isolated neutral B–Cl diatomic system, collision: head-on, energy: CM frame, electronic state: lowest found by scalar-relativistic r²SCAN (remark: not checked against measurements) -> distance of closest approach at 1 eV 1.243 angstrom, distance of closest approach at 3 eV 1.200 angstrom, distance of closest approach at 10 eV 1.097 angstrom, distance of closest approach at 30 eV 0.941 angstrom, distance of closest approach at 100 eV 0.704 angstrom, distance of closest approach at 300 eV 0.4694 angstrom
isolated neutral Os–Bi diatomic system, collision: head-on, energy: CM frame, electronic state: lowest found by scalar-relativistic r²SCAN (remark: not checked against measurements) -> distance of closest approach at 300 eV 1.051 angstrom, distance of closest approach at 1000 eV 0.797 angstrom, distance of closest approach at 3000 eV 0.599 angstrom
isolated neutral Pd–Ir diatomic system, collision: head-on, energy: CM frame, electronic state: lowest found by scalar-relativistic Hartree-Fock (remark: not checked against measurements) -> distance of closest approach at 300 eV 0.967 angstrom, distance of closest approach at 1000 eV 0.737 angstrom, distance of closest approach at 3000 eV 0.542 angstrom
isolated neutral K–Mo diatomic system, collision: head-on, energy: CM frame, electronic state: lowest found by scalar-relativistic LDA (remark: not checked against measurements) -> distance of closest approach at 1000 eV 0.563 angstrom, distance of closest approach at 3000 eV 0.3856 angstrom
isolated neutral La–Ta diatomic system, collision: head-on, energy: CM frame, electronic state: lowest found by scalar-relativistic CCSD(T) (remark: not checked against measurements) -> distance of closest approach at 1000 eV 0.755 angstrom
isolated neutral Ru–Rh diatomic system, collision: head-on, energy: CM frame, electronic state: lowest found by scalar-relativistic CCSD(T) (remark: not checked against measurements) -> distance of closest approach at 10 eV 1.519 angstrom, distance of closest approach at 30 eV 1.344 angstrom, distance of closest approach at 100 eV 1.122 angstrom, distance of closest approach at 300 eV 0.911 angstrom, distance of closest approach at 1000 eV 0.690 angstrom, distance of closest approach at 3000 eV 0.4911 angstrom
an isolated pair of neutral Na and S atoms, lowest electronic state found, head-on collision, by centre-of-mass energy by scalar-relativistic LDA (remark: not checked against measurements) -> distance of closest approach at 1000 eV 0.3716 angstrom, distance of closest approach at 3000 eV 0.2282 angstrom
isolated neutral B–Rb diatomic system, collision: head-on, energy: CM frame, electronic state: lowest found by scalar-relativistic r²SCAN (remark: not checked against measurements) -> distance of closest approach at 1 eV 1.883 angstrom, distance of closest approach at 3 eV 1.673 angstrom, distance of closest approach at 10 eV 1.363 angstrom, distance of closest approach at 30 eV 1.094 angstrom, distance of closest approach at 100 eV 0.817 angstrom, distance of closest approach at 300 eV 0.571 angstrom
isolated neutral O–Cl diatomic system, collision: head-on, energy: CM frame, electronic state: lowest found by scalar-relativistic CCSD(T) (remark: not checked against measurements) -> distance of closest approach at 1000 eV 0.3365 angstrom, distance of closest approach at 3000 eV 0.2049 angstrom
isolated neutral F–Mo diatomic system, collision: head-on, energy: CM frame, electronic state: lowest found by scalar-relativistic PBE0 (remark: not checked against measurements) -> distance of closest approach at 1000 eV 0.455 angstrom, distance of closest approach at 3000 eV 0.2975 angstrom
isolated neutral Be–Ba diatomic system, collision: head-on, energy: CM frame, electronic state: lowest found by scalar-relativistic LDA (remark: not checked against measurements) -> distance of closest approach at 1000 eV 0.3835 angstrom, distance of closest approach at 3000 eV 0.2383 angstrom
isolated neutral Mo–Au diatomic system, collision: head-on, energy: CM frame, electronic state: lowest found by scalar-relativistic PBE0 (remark: not checked against measurements) -> distance of closest approach at 1000 eV 0.733 angstrom, distance of closest approach at 3000 eV 0.536 angstrom
isolated neutral Li–Ni diatomic system, collision: head-on, energy: CM frame, electronic state: lowest found by scalar-relativistic ωB97M-V (remark: not checked against measurements) -> distance of closest approach at 1 eV 1.459 angstrom, distance of closest approach at 3 eV 1.311 angstrom, distance of closest approach at 10 eV 1.035 angstrom, distance of closest approach at 30 eV 0.823 angstrom, distance of closest approach at 100 eV 0.606 angstrom, distance of closest approach at 300 eV 0.4175 angstrom
isolated neutral Sc–Tl diatomic system, collision: head-on, energy: CM frame, electronic state: lowest found by scalar-relativistic PBE0 (remark: not checked against measurements) -> distance of closest approach at 300 eV 0.885 angstrom, distance of closest approach at 1000 eV 0.646 angstrom, distance of closest approach at 3000 eV 0.4568 angstrom
an isolated pair of neutral H and Si atoms, lowest electronic state found, head-on collision, by centre-of-mass energy by scalar-relativistic ωB97M-V (remark: not checked against measurements) -> distance of closest approach at 1 eV 1.028 angstrom, distance of closest approach at 3 eV 0.961 angstrom, distance of closest approach at 10 eV 0.819 angstrom, distance of closest approach at 30 eV 0.628 angstrom, distance of closest approach at 100 eV 0.3841 angstrom, distance of closest approach at 300 eV 0.2197 angstrom
isolated neutral Tc–Pb diatomic system, collision: head-on, energy: CM frame, electronic state: lowest found by scalar-relativistic Hartree-Fock (remark: not checked against measurements; lacks spin-orbit coupling, which matters here) -> distance of closest approach at 1 eV 2.267 angstrom, distance of closest approach at 3 eV 2.134 angstrom, distance of closest approach at 10 eV 1.875 angstrom, distance of closest approach at 30 eV 1.596 angstrom, distance of closest approach at 100 eV 1.275 angstrom
isolated neutral Cu–Cd diatomic system, collision: head-on, energy: CM frame, electronic state: lowest found by scalar-relativistic MP2 (remark: not checked against measurements) -> distance of closest approach at 1 eV 1.979 angstrom, distance of closest approach at 3 eV 1.824 angstrom, distance of closest approach at 10 eV 1.597 angstrom, distance of closest approach at 30 eV 1.364 angstrom, distance of closest approach at 100 eV 1.101 angstrom, distance of closest approach at 300 eV 0.854 angstrom
isolated Se⁰–Se⁰ atom pair, collision: head-on, energy: CM frame, electronic state: lowest found by scalar-relativistic PBE0 (remark: not checked against measurements) -> distance of closest approach at 1 eV 1.714 angstrom, distance of closest approach at 3 eV 1.657 angstrom, distance of closest approach at 10 eV 1.524 angstrom, distance of closest approach at 30 eV 1.332 angstrom, distance of closest approach at 100 eV 1.066 angstrom, distance of closest approach at 300 eV 0.823 angstrom
isolated neutral Te–Os diatomic system, collision: head-on, energy: CM frame, electronic state: lowest found by scalar-relativistic r²SCAN (remark: not checked against measurements; lacks spin-orbit coupling, which matters here) -> distance of closest approach at 1 eV 1.932 angstrom, distance of closest approach at 3 eV 1.867 angstrom, distance of closest approach at 10 eV 1.721 angstrom, distance of closest approach at 30 eV 1.523 angstrom, distance of closest approach at 100 eV 1.261 angstrom
isolated neutral Ar–Mn diatomic system, collision: head-on, energy: CM frame, electronic state: lowest found by scalar-relativistic CCSD(T) (remark: not checked against measurements) -> distance of closest approach at 1000 eV 0.4807 angstrom, distance of closest approach at 3000 eV 0.3213 angstrom
isolated neutral Ti–Ni diatomic system, collision: head-on, energy: CM frame, electronic state: lowest found by scalar-relativistic MP2 (remark: not checked against measurements) -> distance of closest approach at 100 eV 0.901 angstrom, distance of closest approach at 300 eV 0.699 angstrom, distance of closest approach at 1000 eV 0.512 angstrom, distance of closest approach at 3000 eV 0.3494 angstrom
isolated neutral S–Br diatomic system, collision: head-on, energy: CM frame, electronic state: lowest found by scalar-relativistic MP2 (remark: not checked against measurements) -> distance of closest approach at 1 eV 1.688 angstrom, distance of closest approach at 3 eV 1.619 angstrom, distance of closest approach at 10 eV 1.472 angstrom, distance of closest approach at 30 eV 1.277 angstrom, distance of closest approach at 100 eV 1.014 angstrom, distance of closest approach at 300 eV 0.748 angstrom
isolated neutral Li–Br diatomic system, collision: head-on, energy: CM frame, electronic state: lowest found by scalar-relativistic PBE0 (remark: not checked against measurements) -> distance of closest approach at 1000 eV 0.2848 angstrom, distance of closest approach at 3000 eV 0.1678 angstrom
isolated neutral Zn–Tl diatomic system, collision: head-on, energy: CM frame, electronic state: lowest found by scalar-relativistic Hartree-Fock (remark: not checked against measurements) -> distance of closest approach at 300 eV 0.917 angstrom, distance of closest approach at 1000 eV 0.675 angstrom, distance of closest approach at 3000 eV 0.4976 angstrom